Computed values

Formula; Symmetry; Method; Unscreened free-carrier plasma energy ħω_p [eV]; Smallest eigenvalue of the unscreened plasma frequency tensor [eV]; Lowest plasmon energy [eV]; α_s (opaque sample) [%]; Visible transmittance T_vis at a film thickness of 10 nm [%]; Hyperbolic bandwidth [eV]
Mn3C2; R-3c; r2SCAN; 3.28; 2.86; 12.85; 46; 21; 0.00